Within r²SCAN on r²SCAN+rVV10 geometries, a surface Co atom (bonded to 9 Co, and to F of the adsorbate; level with the adsorbate-free surface's top heavy atom; one of 6 alike) beside the adsorbed product of the step WF5* → WF4* + F* (earlier: WF6 dissociates at its bond to F) on uncovered (0001) face of cobalt (coverage 1.19 per nm²) (remark: the product may have lower forms) is found to have a Co Bader charge (ground state) of 0.22 e, a Q_Bader of Co (final state, incl. core-hole charge) of 0.07 e, a local spin magnetic moment on Co in the ground state of 1.95 μ_B, a μ_spin(Co) with the core hole of 0.60 μ_B and a highest minus lowest initial-state Co 2p3/2 core-level shift (CLS) among like atoms of 0.11 eV.